First-principles data

| Formula | System | Theory | Remark | log10 of the relative uptake rate on Cu(111) versus SiO2 at 250 °C |
|---|---|---|---|---|
| bare Cu(111) versus amorphous SiO2 with 4.1 OH per nm² | initial uptake of (cyclopentadienyl)trimethoxohafnium with no inhibitor, precursor at 10 Pa | transition-state theory on optB88-vdW//r2SCAN+rVV10 (no better than guessing on published processes) | r2SCAN+rVV10 missed its lab check on sticking probabilities; first steps on ideal surfaces, not a film's selectivity; one patch of a glass that a learned potential made; the slab has a lower form; this approach missed its lab check on selectivity | -6.0 |